| Crystal | Theory | Ge-F distance to the leaving ligand in the reactant [Å] | Total Wiberg-Mayer bond order to the leaving ligand | Relaxed force constant of the bond that breaks [N/m] | Bader charge on the leaving ligand in the reactant [e] | Electronic dissociation energy to unrelaxed fragments [kJ/mol] |
|---|---|---|---|---|---|---|
| gas-phase reaction GeF(OH)3 → Ge(OH)3 + F | PBE0-D3(BJ) | 1.724 | 0.63 | 413 | -0.73 | 536 |